Crystal; Space group; System; Method; Remark; Result
beta-sodium disulfide(112̄0) surface; #194; 4.5-Å-thick slab; LDA; doubtful: it includes the strain energy of another functional's geometry; E_surf 0.45 J m-2
rock-salt YAs; Fm-3m; (001) surface, 11.7 Å film; PBEsol; -; electronic density of states near the Fermi level (within about 0.2 eV) 0.093 states/eV per atom
MgCdZn₂O₄; #8; -; PBEsol; -; min. optical phonon freq. at Γ (imag. as negative) 67.48 cm-1
Ga₂AlAsSb₂; #156; -; PBEsol; without LO-TO splitting; highest-frequency Γ mode without LO–TO splitting 352 cm-1
Cs₂Au₂I₃Cl₃; #42; -; HSE06; -; calculated bandgap 1.65 eV
β-indium monoselenide; -; sheet, thickness of 3 layers; rVV10; -; energy of cleavage 0.32 J m-2
LiAg₂(001) surface; #10; 13.5-Å-thick slab; LDA; -; "mean nearest-neighbour distance 2.730 Å; film thickness (nucleus to nucleus) 12.44 Å; minimum atomic pair distance r_min 2.702 Å"
Al2PAs; P-4m2; neutral As vacancy, 32-atom cell; PBE+D3(BJ); -; "net spin magnetization integrated over the cell 0.925 Bohr magnetons; maximum local spin moment 0.033 Bohr magnetons"
NaAuTe(112̄0) surface; #194; 4.7-Å-thick slab; PBE; -; valence band maximum below the vacuum level 3.58 eV
HfSSe; #156; -; RPBE; -; "calculated largest energy gap near the Fermi level 0.768 eV; calculated gap between the highest occupied and lowest unoccupied levels 0.768 eV"
In₂CTe; #160; neutral vacant tellurium site, simulation box of 28 atoms; PBE; -; calculated gap between the highest occupied and lowest unoccupied levels 0.160 eV
AuAl; -; (100) film, roughly 13 Å in thickness, outermost Al sites occupied by Pb; PBE; -; vacuum work function 3.98 eV
CuAuSn(001) surface; #139; 6.4-Å-thick slab; SevenNet-l3i5 (machine-learned potential); -; E_surf 0.46 J m-2
ZrSi2; -; (110) film, about 7 Å thick, with Ta for the outermost Zr; PBEsol; -; vacuum work function 3.92 eV
BiPTa₂O₄S₄; #8; -; PBE+D3(BJ); -; direction-averaged hole mass mh (harmonic mean) 1.338 m0
NaNbS2; P63/mmc; (10-10) surface, 11.8 Å film; MACE-MPA-0 (machine-learned potential); -; E_surf 0.94 J m-2